GaInAsSb [P3m1, trigonal]
functional: RPBE
density of states within about 0.2 eV of the Fermi energy: 0.086 states/eV per atom

NiCo$_{3}$Fe$_{4}$ [Cmmm, orthorhombic], +0.75% uniaxial strain parallel to [010]
functional: r2SCAN
density of states within about 0.2 eV of the Fermi energy: 0.767 states/eV per atom
spin polarization near the Fermi level: -65.61 %
max. atomic spin moment m$_{s}$: 3.061 μB

HfTi$_{4}$CN$_{4}$ [R3m, rhombohedral], +2% uniaxial strain parallel to [11$\bar{2}$0]
functional: vdW-DF
density of states within about 0.2 eV of the Fermi energy: 0.399 states/eV per atom

sudovikovite (PtSe$_{2}$)
functional: LDA (VWN)
remark: doubtful
density of states within about 0.2 eV of the Fermi energy: 0.247 states/eV per atom
average Fermi velocity: 4.009 10⁵ m/s